DFT results

wurtzite AlN (P63mc), Y on Al's site next to a vacancy of Al, charge 0, spin 3/2, about Cs symmetry, nucleus: N with 2 Al at 1.82 Å and 1 Y at 2.16 Å, 3.29 Å from the atom with the most spin by hybrid DFT (HSE06) => ¹⁴N Fermi contact hyperfine constant 7.93 MHz, ¹⁴N anisotropic hyperfine constant b (A∥ = a + 2b) 11.6 MHz, ¹⁴N nuclear quadrupole coupling constant 6.22 MHz, electric field gradient asymmetry parameter 0.37, ∫(ρ↑ − ρ↓) dV over the atom's Voronoi cell 0.787 electrons, s contribution to the site's PAW-sphere spin magnetisation 0.018 electrons
GaN, B replacing Ga adjacent to Fe replacing Ga, charge +1, spin 3, about C1 symmetry, nucleus: N with 3 Ga at 1.93 Å, 3.83 Å from the atom with the most spin by PBEsol on HSE06 geometries (remark: a state with opposed spins is lower; not HSE06's ground state) => ¹⁴N Fermi contact hyperfine constant 3.40 MHz, ¹⁴N anisotropic hyperfine constant b (A∥ = a + 2b) 4.72 MHz, ¹⁴N nuclear quadrupole coupling constant 2.89 MHz, ∫(ρ↑ − ρ↓) dV over the atom's Voronoi cell 0.621 electrons